GaPOSe2S in P1 was studied in DFT-LDA, where its mixing energy relative to GaPOS3 and GaPOSe3 in the P1 structure equals -0.262 meV atom⁻¹.